First-principles data

Al2SiO5 (Pnnm), gallium replacing aluminum (6-fold site), substitution level 1/8
functional: HSE06@PBE
computed widest gap near the Fermi level: 6.583 eV
computed gap between filled and empty levels: 6.583 eV
experiment: undoped Al2SiO5 (andalusite, Pnnm): band gap = 9.2 eV (300 K, normal-incidence specular reflectance)

Ge3Si3N8 (R3), gallium replacing silicon, substitution level 1/6
functional: mBJ
computed widest gap near the Fermi level: 3.524 eV
computed gap between filled and empty levels: 0.000 eV